Simulation summary

ordered W0.75Mo0.25O3 (space group Pmmm), ε_[100] = -1%, uniaxial
functional: DFT (PBE)
maximum distance from O to its first-shell neighbors: 1.916 Å
mean transverse strain ε_trans: 0.070 %

NbP (space group P63/mmc), started as wurtzite
functional: DFT-LDA
volume: 18.5 Å3/atom

AlGe2TaO6 (space group Fm-3m)
functional: DFT (PBE)
remark: doubtful: it includes the strain energy of another functional's geometry
formation energy: -1.99 eV per atom

PbZnO2 (space group P4mm), ε_[100] = -3%, uniaxial
functional: DFT-LDA
hole effective mass (harmonic mean over directions): 0.698 m₀
strain-induced change in total energy: 0.816 meV atom⁻¹
uniaxial stress (tension positive): -0.549 GPa

PtZrS4 (space group P2/m), biaxially strained by -3% in the (100) plane
functional: PBE+rVV10L
remark: doubtful
conduction-band effective mass: 0.64 m₀

AsB3O6 (space group C2), ε_[001] = +2%, uniaxial
functional: DFT-LDA
volume: 10.5 Å3/atom

Pd4Se (space group P-42_1c)
functional: rSCAN
theoretical energy gap: 0.00 eV
measured: band gap 0 eV (a metal, no gap)

WSb2 (space group C2/m)
functional: DFT (PBEsol)
volume: 21.0 Å3/atom

ordered Sc0.5In0.5N (space group P4/mmm)
functional: DFT (PBE)
density ρ: 6.335 g/cm³
mean nearest-neighbor separation: 2.299 Å

cubic CdS (space group F-43m)
functional: HSE06 hybrid DFT
theoretical direct band gap: 1.835 eV
measured: band gap 2.4 eV (zincblende, 300 K, direct)

Mo2W2SeTe7 (space group P3m1), applied [1-100]–[0001] shear of +1.2%
functional: rev-vdW-DF2
strain-induced change in total energy: 0.219 meV atom⁻¹
shearing stress: 0.227 GPa

Ti2TaHfSi4 (space group Pmmm)
functional: DFT (PBE)
volume: 15.7 Å3/atom